Simulation summary

Q: What does B3LYP-D4/C-PCM with 12 explicit outer waters give for [Co(C2O4)(OH)(H2O)3](aq) (octahedral, singlet, ligand bound by 2 carboxyl O; ligand, in any protonation state: oxalate)?
A: The mean bond length from Co to the ligand's carboxyl O is 1.897 Å, the mean bond length from Co to hydroxide is 1.874 Å, the mean bond length from Co to water is 1.945 Å, the number of hydrogen bonds donated to the outer waters is 5 and the number of hydrogen bonds accepted from the outer waters is 5.